Calculated properties

When orthorhombic Bi8 In1 Sr4 (Pmm2, no. 25) is calculated with r2SCAN+rVV10, the atomic volume is 33.7 A^3/atom.